With LDA, we obtain for B substituting for Si (site 3 of 7) in GeSi5 [Pmm2] (10% B) a calculated gap between filled and empty levels of 0.000 eV.

With r²SCAN, we obtain for the Hg3Se2Te(010) surface [Cc] (20.0 Å thick film) an electron affinity of 5.08 eV.

With TM, we obtain for In4Al4PNAs6 [I-42m] an electron effective mass of 0.07 m_e.

With GGA-PBEsol, we obtain for a (110)-oriented slab of NbCu2 (~10 Å thick ({100} of the parent cubic lattice), outermost Cu replaced by Ag) a work function of 4.67 eV.

With rev-vdW-DF2, we obtain for the point defect Si_Bi (site 2 of 3) in La2RhBi4 [P-4m2] (1/16 substitution) a density of states within about 0.4 eV of the Fermi level of 0.728 states/eV per atom.

With r²SCAN, we obtain for the point defect V_Al^{0} (next to 8 Al and 4 Ta) in Ta2CuAl5 [P4/mmm] (32-atom host supercell) a mean outward shift of the defect site's first shell of neighbours of -0.018 Å and a largest shift of a host atom of 0.037 Å.

With r2SCAN+SOC, we obtain for the point defect Bi_In in MAX-phase Zr2InN (1/8 substitution) a density of states within about 0.4 eV of the Fermi level of 0.406 states/eV per atom.

With GGA-PBEsol, we obtain for SrPt3 [R-3m] a density of states within about 0.4 eV of the Fermi level of 0.577 states/eV per atom.